Simulation summary

* Dy6Cu16Al7 (Fm-3m, #225): r²SCAN formation energy -0.41 eV per atom
* BaPtSi (P213, #198): r²SCAN formation energy -1.08 eV per atom
* Mg2PoTe (I-42d): r2SCAN+rVV10 formation energy -0.88 eV per atom
* Au2Be (I4/mmm, #139): PBE formation energy -0.14 eV per atom